First-principles data

With rSCAN, we obtain for a freestanding sheet of Bi2Sb4Te9 (both in-plane lattice constants changed by +1%) an ionization potential of 5.39 eV.
Calculations on Al5P2As3 (Imm2) with GFN1-xTB (tight binding) yield an elastic Debye temperature θD of 376.1 K.
Calculations on SnCSi2O8 (C2) (under biaxial strain of +1.5% in the (010) plane) with PBE (remark: doubtful) yield a reciprocal of the direction-averaged inverse hole effective mass of 3.734 m₀.
Calculations on Bi5SbTe6 (P3m1) with r2SCAN+rVV10 (remark: doubtful: it includes the strain energy of another functional's geometry) yield a ΔHf of -0.19 eV per atom.